Calculated properties

a-SiO2 (4.1 Si-CH3/nm²), O atom (bonded to H, and to Si of the surface) of intact adsorbed OH, coverage 0.69 per nm² by PBEsol ΔSCF on r2SCAN+rVV10 geometries (remark: its lab check passed, but had no case like this; one small patch, and a learned potential made the glass; at best metastable, as a reacted form is lower; a bond of the surface opens) → BE(O 1s) relative to E_vac of the surface prior to adsorption (single-line experimental calibration) 537.36 eV, O 1s binding energy shift relative to the substrate peak 0.05 eV
non-crystalline Ga-Zn oxide of metal composition Ga:Zn = 5:1, O atom (bonded to 2 Ga and 1 Zn at 1.86 to 1.94 Å), defect-free, quenched sample 3 by r2SCAN with semicore states (remark: such values missed their lab check; a learned potential made the glass) → ¹⁷O C_Q 4.37 MHz
a-InGaZnO4 (6.9 OH/nm²), band of the Ga-O stretch of O bonded to Ga and Mo (mixed with the symmetric Mo-O stretch of O bonded to Ga and Mo; the lower in wavenumber of 2 such; one mode per cell) at the reacting site after the step O-H* + O-MoO2Cl* → (O)2MoO2* + HCl (earlier: MoO2Cl2 binds at O-H and loses Cl as HCl), 1.2 nm² cell by r2SCAN+rVV10 (remark: one small patch, and a learned potential made the glass; the product may have lower forms) → average length of the stretching bonds 1.869 Å, longitudinal Cartesian force constant between the bonded atoms 10.0 eV/Å², proportion of the band due to the named motion 74 %
GaN (0001) face bearing NH3 on one in four first-layer Ga atoms and NH2 on all the others, once it has adsorbed 1.0 HF/nm², 1.05 nm² cell by r2SCAN+rVV10 (remark: the polar slab has an unscreened field) → mean net atomic charge (Bader) of added F with 1 Ga neighbours -0.80 e, mean F-Ga bond length for added F bonded to 1 Ga 1.853 Å
monoclinic ZrO2, space group P21/c, doped with barium (6.25% of cation sites) and containing 3.12% compensating oxygen vacancies, clamped to the polar phase's (111) plane at 0% biaxial strain, in its own lowest orientation, one quasi-random Zr30Ba2O62 cell by HSE06 on r2SCAN+rVV10 geometries (remark: not checked against measurements; the monoclinic phase is strongly distorted) → energy of the highest filled state with respect to the polar Pca2_1 film's, with the anions as the alignment reference -0.13 eV, E_CBM − E_CBM(polar Pca21 film), aligned at the anions -0.01 eV
ZrI3* → ZrI2* + I* step on Al-terminated D0₂₃-ZrAl3(110) by RPBE//rev-vdW-DF2 → barrier height from the adsorbed reactant to the transition state 0.23 eV
TiSi2 in Fddd, free-standing 0.62 nm thick (010) film, with a the shortest axis and c the longest, 9 atomic layers, both faces Si-terminated and cut 0.72 Å above the next Ti layer, with 4.9 N atoms/nm² adsorbed in an ordered layer on the top face, 300 K, current along [100] by PBEsol on rescaled r2SCAN geometries (remark: not checked against measurements; partly reconstructed from the ideal cut) → ballistic-limit G/W (chemical potential shift Δμ = -0.2 eV) 2.52 G₀/nm, ballistic-limit G/W (chemical potential shift Δμ = -0.1 eV) 2.17 G₀/nm, ballistic-limit G/W (chemical potential shift Δμ = +0.1 eV) 2.77 G₀/nm, ballistic-limit G/W (chemical potential shift Δμ = +0.2 eV) 2.67 G₀/nm
amorphous mixed oxide of indium, gallium and zinc in the atomic proportions 1:3:6, O atom (neighbours Zn at 1.95 Å (which has 4 O), Zn at 1.97 Å (4 O), In at 2.14 Å (5 O), In at 2.28 Å (4 O); 3.15 Å from the defect) at an O vacancy (charge 0; the missing O was bonded to 3 In and 1 Zn; nearest metals In at 2.0 Å, Zn at 2.4 Å, In at 2.5 Å, In at 2.5 Å and In at 3.0 Å) by r2SCAN with a full core hole (remark: such values missed their lab check; a learned potential made the glass; it may ionize in a larger cell) → ΔE_onset (O K-edge XAS, relative to the same atom without the defect) -0.85 eV, O K-edge absorption centroid shift relative to the same atom without the defect 0.03 eV